DFT results

excess hydrogen atom in a-W₆₄B₂₀N₁₆, average over structural realizations
functional: DFT (r2SCAN)
remark: not checked against measurements; a learned potential made the glass
ΔE_ZPE for the solution energy at the most stable site from H₂(g): 0.08 eV
zero-point correction to the activation energy of permeation from H₂ gas: 0.05 eV
zero-point energy correction to the activation energy for diffusion: -0.03 eV